Computed values

Q: What does PET-OMAD-S (machine-learned potential) give for HfZrTi2As2 (space group I4mm)?
A: The compression modulus is 130 GPa.